Simulation summary

Within HSE06 on r2SCAN geometries, a Ga atom (neighbours O at 1.83, 1.90 and 1.90 Å; nearest metal Zn at 2.93 Å; 1.81 Å from the defect) with the most spin in its sphere at an O vacancy (charge +1; the missing O was bonded to 2 Ga and 1 Zn; nearest metals Ga at 1.8 Å, Zn at 2.2 Å, Ga at 2.3 Å, Zn at 3.1 Å and Ga at 3.1 Å) in amorphous In-Ga-Zn-O (In:Ga:Zn = 1:3:6) (remark: a learned potential made the glass; it may ionize in a larger cell; this form is never the stable one in HSE06) is found to have a spin-up minus spin-down s-electron count in the atomic PAW sphere of 0.144 electrons, a p spin population ρp inside the atom's PAW sphere of 0.110 electrons and an on-site d spin population (PAW sphere) of 0.005 electrons.
The band of the bend of H bonded to two Si (mixed with the bend of SiH bonded to two Ge; the higher in wavenumber of 2 such; one mode per cell) at the reacting site after the step Cl* + H* → HCl(g) (with both atoms from the first of two neighbouring top atoms that aren't dimerised (SiH-Cl and SiH-H); each site atom also has an outer H) on otherwise H-covered Ge(001)-2×1, with its top layer of Si (lateral cell size 2.6 nm²) was studied in rev-vdW-DF2 (remark: the product may have lower forms), where its ν̃_harm equals 738 cm-1.
An O atom (bonded to O and Si of the surface) of adsorbed atomic O on SiO2 (amorphous, 4.1 surface OH per nm²) (coverage = 0.69/nm2) was studied in r2SCAN ΔSCF on r2SCAN+rVV10 geometries (remark: not checked against measurements; one small patch, and a learned potential made the glass; the surface is metastable, as it has a lower form; a bond of the surface opens), where its O 1s binding-energy shift excluding final-state relaxation, relative to O coordinated to 2 H in gaseous H2O equals 2.49 eV.
the gas-phase dissociation InMe2(OSiMe3)⁻ → InMe(OSiMe3) + CH3⁻ was studied in ωB97M-V//ωB97X-D3(BJ) (remark: not checked against measurements), where its ΔE_diss(0 K) equals 3.32 eV.
Within DFT-r2SCAN, an O atom (bonded to 3 In; 3.60 Å from the defect) at interstitial H (charge +1; as a hydroxyl; nearest metals In at 2.5 Å, In at 2.6 Å, In at 2.7 Å, In at 2.7 Å and In at 2.7 Å) in am-In2O3 (remark: not checked against measurements; a learned potential made the glass; without the cell's charged background, about 0.2 eV higher per unit of positive charge; with the core hole its sign may differ) is found to have an initial-state ΔBE(O 1s) vs. the O mean in the defect-free film of -0.34 eV and an O 1s BE shift (initial state only, same atom, defective minus pristine) of 0.06 eV.
thermal ALD of RuAl on Al-terminated RuAl(100) from Ru3(CO)12, then AlH3(N(CH3)3) (doses: 10 Pa for 2 s then 100 Pa for 10 s, with 5 s purges) was studied in a mean-field microkinetic model on r2SCAN+rVV10//rev-vdW-DF2 (worse than guessing on published processes) (remark: this model missed its lab check; growth from the precursor alone may be false; the model has no sink for the precursor's carbon, so any that stays limits growth; some by-products' volatility is assumed; no growth of RuAl, with solid C favoured; that may be false, as this functional puts deposition too far uphill), where its net Al loading per cycle at T = 100 °C equals 0.00 atoms/nm² and its net Ru loading per cycle at T = 100 °C equals 0.00 atoms/nm².
the aqueous conversion of [Al(C6H13NO4)(OH)(H2O)4]²⁺ (octahedral, singlet, ligand bound by 1 carboxyl O, protonated at alcohol O ×2 and amine N) to [Al(C6H12NO4)(H2O)3]²⁺ (octahedral, singlet, ligand bound by 1 alcohol OH, 1 amine N and 1 carboxyl O, protonated at alcohol O and coordinated alcohol O) (balanced by liquid water; ligand, in any protonation state: bicinate) was studied in PBE0-D3(BJ)/SMD//B3LYP-D4 with no outer waters (remark: not checked against measurements), where its standard Gibbs energy difference (products − reactants) at 25 °C equals -1.8 kJ/mol.
Within rev-vdW-DF2, AlH(N(CH3)3)/Al3Ta(110) (Al-terminated) (remark: this method missed its lab check) is found to have a formation energy relative to Al(s), CH4(g), NH3(g) and H2(g) of 1.85 eV.
Within r2SCAN+rVV10, the etch step (*Ge)2(*GeF)SiF + F2(g) → (*Ge)2SiF2 + *GeF2 (F2 breaking the Si-Ge dimer bond; Ge in place of three of the site's Si neighbours) on dimer-reconstructed Si(100)-(2×1) surface with each dimer atom capped by one F (lateral cell area of 1.18 nm²) is found to have a r(Si–F) for the newly formed bond, product of 1.58 Å and a r(Ge–F) for the newly formed bond, product of 1.72 Å.
The reaction [C6H6N]* + Hf(NMe2)4 → NMe2* + [C6H6N]Hf(NMe2)3 (Hf(NMe2)4 = tetrakis(dimethylamido)hafnium) at a full inhibitor layer of aniline (bound by aniline + OH* → C6H6N* + H2O; 4.2 per nm²) on Cu2O(100) with 5.6 bridging OH/nm² (model of native copper oxide) (10 Pa gas pressure, 1.43 nm² cell) was studied in transition-state theory on optB88-vdW//r2SCAN+rVV10 (remark: not checked against measurements; a surface atom is drawn up, over an unknown barrier; an inhibitor lifts off the surface, over an unknown barrier; from a constrained structure, not a true saddle; with estimated vibrations), where its Arrhenius activation energy Ea with the adsorbed state as initial state, T = 250 °C equals 3.86 eV, its log10 of the surface reaction rate constant relative to the adsorbed state, k in s⁻¹, T = 250 °C equals -27.3 and its log10 of the reaction probability per impingement at T = 250 °C equals -38.6.
Within DFT-r2SCAN, C at the Cu(001)/TiN(001) coincidence interface (solute occupying an Cu site 0.1 Å from the interface plane, one per 0.83 nm², surface cells matched 13:9, rotated by 33.7°, TiN strained 1.5% and 1.5%) (remark: not checked against measurements; an idealized interface, with no sites tried inside the TiN) is found to have a segregation energy from interstitial solution in bulk copper (negative when the solute is bound) of -1.23 eV.
Within ωB97M-V//ωB97X-D3(BJ), gaseous Zr(OiPr)4 (name: tetraisopropoxozirconium) is found to have an energy of the optimised cation relative to the vertically ionised molecule of -0.71 eV.